First-principles data

compound  space group  system  theory  result
Rh2BiSbS2  P21  4 + 4 superlattice  HSE06  atomic volume 18.7 Å³/atom
NbCoSi  F-43m  -  LDA  polycrystalline longitudinal elastic wave velocity v_l 7.332 km/s; S-wave velocity of the polycrystalline material 4.113 km/s; θ_D^el 563.9 K
orthorhombic Cu₅RhMo₂  Amm2  -  HSE06  calculated band gap E_g 0.00 eV
tetragonal W₂TiN  P4/nmm  -  HSEsol  electronic density of states near the Fermi level (within about 0.4 eV) 0.443 states/eV per atom
tetragonal SnInCo  P4/nbm  superlattice with 2/2 periodicity  HSE06  atomic volume 18.1 Å³/atom
orthorhombic HgAuCsSe₂  Cmme  -  PET-OMat-S (machine-learned potential)  E_form -0.57 eV per atom
tetragonal NiPtGe  P4/nmm  -  PET-OMat-S (machine-learned potential)  elastic tensor component C44 12.72 GPa; highest Γ-point phonon frequency of the simulation cell 274.5 1/cm; Poisson's ratio from the Hill-averaged bulk and shear moduli 0.425; polycrystalline longitudinal elastic wave velocity v_l 4.131 km/s; S-wave velocity of the polycrystalline material 1.491 km/s; θ_D^el 209.6 K
orthorhombic ordered TlAlPSb₀.₅As₀.₅  Pmm2  superlattice with 1/1 periodicity  r2SCAN  electron band mass 0.04 m_0
BiInO3  P63/mmc  -  r2SCAN  calculated band gap E_g 1.45 eV
orthorhombic Al₄PdNiMn₂  Pmmm  superlattice with 1/1 periodicity  BEEF-vdW  magnetization M 0.53 μ_B/atom
orthorhombic GaAuCuLaGe  Imm2  superlattice with 3/3 periodicity  r2SCAN  average distance between Ga and its 5 nearest neighbours 2.538 Å
trigonal MnCuNaTeSe  P3m1  superlattice with 1/1 periodicity  SCAN  largest single-site spin moment (m_max) 4.276 μ_B
trigonal Pb₂H₂O₂ClBr  P3m1  -  MACE-MPA-0 (machine-learned potential)  G_Hill 11.69 GPa; polycrystalline Young's modulus (Hill) 31.81 GPa; elastic tensor component C11 54.63 GPa; elastic tensor component C12 31.14 GPa; elastic tensor component C13 27.95 GPa; elastic tensor component C33 58.77 GPa
VMoWSi3C6  P3m1  2 + 2 superlattice  PBEsol  electronic density of states near the Fermi level (within about 0.4 eV) 0.429 states/eV per atom
monoclinic ordered GaP₀.₅Sb₀.₅  C2/m  -  MACE-MPA-0 (machine-learned potential)  atomic volume 20.3 Å³/atom
Ta3Nb3GaPt  R-3  2 + 2 superlattice  r2SCAN  crystallographic density D_x 13.08 g/cm³; avg. NN distance r_NN 2.634 Å; length of lattice vector a 7.306 Å; unit-cell parameter c 17.90 Å; average distance between Nb and its 14 nearest neighbours 3.003 Å; average distance between Ta and its 14 nearest neighbours 3.001 Å